Simulation summary

## orthorhombic AsBaGe2PRu4Sr (No. 38)
PBEsol+DMFT results
largest lasting moment of a d shell in the paramagnet: 0.065 μB
largest instantaneous moment of a d shell: 1.436 μB
mass enhancement of the quasiparticles: 1.114

## tetragonal Ba2CoNPd (No. 123)
PBEsol+DMFT results
largest lasting moment of a d shell in the paramagnet: 1.637 μB
largest instantaneous moment of a d shell: 1.988 μB

## tetragonal AsFe5Si (No. 123), biaxial ε_∥ = -1%, (001) plane
PBEsol+DMFT results
largest lasting moment of a d shell in the paramagnet: 1.874 μB
largest instantaneous moment of a d shell: 2.318 μB

## orthorhombic F4Fe (No. 65), uniaxial strain ∥ [100]: -0.75%
PBEsol+DMFT results
remark: not the ground state
largest lasting moment of a d shell in the paramagnet: 3.884 μB
largest instantaneous moment of a d shell: 3.979 μB